Calculations on Mg1 Mn2 O3 in No. 12 with r2SCAN yield an atomic volume of 10.3 A^3/atom. Calculations on C1 Ga1 Ti3 in No. 63 with AM05 yield a density of electronic states g(E) within roughly 0.2 eV on either side of the Fermi level of 0.699 states/eV per atom. With HISS, we obtain for Au1 H5 Rb2 in No. 107 (on the lattice of Cs2AuH5) a calculated energy band gap of 2.94 eV. With r²SCAN+SOC, we obtain for Ca1 Hf1 Sb1 in No. 129 a density of electronic states g(E) within roughly 0.2 eV on either side of the Fermi level of 0.322 states/eV per atom.